First-principles data

Task: estimate the DFT-r2SCAN result for HfPd$_{5}$ (Cmmm) (on the lattice of TiPd5).
Answer: frequency of the lowest Γ-point optical mode (negative values denote imaginary frequencies) 120.4 cm⁻¹

Q: What does DFT-r2SCAN give for KAg$_{2}$PO$_{3}$S (Cm) (on the lattice of KNa2PO3S) (remark: without LO-TO splitting)?
A: The maximum zone-center phonon frequency (no LO-TO splitting) is 1046 cm⁻¹.

Q: What does DFT (LDA) give for TaHfV2N4 (Pmm2)?
A: The formation energy is -1.6 eV atom⁻¹.

Q: What does DFT-PBEsol give for IrGe (Pnma)?
A: The frequency of the lowest Γ-point optical mode (negative values denote imaginary frequencies) is 68.66 cm⁻¹.

Task: estimate the DFT-r2SCAN result for Pd5PtGe3 (Amm2).
Answer: computed E$_{g}$ 0.0 eV

Task: estimate the rev-vdW-DF2 result for Mg$_{2}$Y$_{2}$LuIn (P$\bar{3}$m1) (-0.75% biaxial strain in the (0001) plane).
Answer: DOS within ~0.2 eV of E$_{F}$ 0.853 states/eV per atom

Task: estimate the DFT (LDA) result for ScPtAl (P-62m) (remark: doubtful: it includes the strain energy of another functional's geometry).
Answer: formation energy -1.1 eV atom⁻¹

Task: estimate the DFT (LDA) result for SrPtO$_{3}$ (Cmcm).
Answer: direction-averaged hole mass m$_{h}$ (harmonic mean) 1.681 m_0, G$_{H}$ 77.67 GPa, Young's modulus (Voigt–Reuss–Hill average) 203.4 GPa, Poisson's ratio (Voigt–Reuss–Hill average) 0.310 and speed of sound (longitudinal, polycrystalline) 5.528 km s⁻¹